{"compound": "orthorhombic BaYNO(100)", "space_group": "Pca21, orthorhombic", "system": "7.1 Å thin film", "method": "mBEEF", "electron affinity (EA) [eV]": 1.53}
{"compound": "monoclinic Ga2I3(100)", "space_group": "P21/c, monoclinic", "system": "12.8 Å thin film", "method": "r²SCAN", "electron affinity (EA) [eV]": 3.39}